MgCdSe2 (Pc, #7), at T = 300 K | r2SCAN+rVV10 | third-order force as a percentage of the second-order force for classical thermal displacements 24 | 100 × τ_4ph⁻¹/τ_total⁻¹ for heat-carrying modes 14 | Wigner coherence term as a percentage of total κL 3
CaPdSeO6 (P312, #149), positive charge carriers (holes) | HSE06 with spin–orbit coupling | maximum PF/τ at 300 K 9.9 ×10¹⁰ W/(m K² s) | maximum PF/τ at 600 K 21 ×10¹⁰ W/(m K² s) | maximum PF/τ at 900 K 25 ×10¹⁰ W/(m K² s)
r-BN (R3m, #160), at T = 300 K | r2SCAN+rVV10 | a-axis lattice thermal conductivity of a single 100 nm grain 160 W m-1 K-1 | intragranular κ_lat along the b axis (grain size 100 nm) 160 W m-1 K-1 | intragranular κ_lat along the c axis (grain size 100 nm) 3.8 W m-1 K-1
Y2O2(CO3) (Cmcm, #63) | r2SCAN | vibrational Helmholtz energy A_vib at 50 K 88 meV/atom | vibrational Helmholtz energy A_vib at 100 K 87 meV/atom | vibrational Helmholtz energy A_vib at 200 K 79 meV/atom | vibrational Helmholtz energy A_vib at 298 K 64 meV/atom | vibrational Helmholtz energy A_vib at 600 K -15 meV/atom | vibrational Helmholtz energy A_vib at 1000 K -170 meV/atom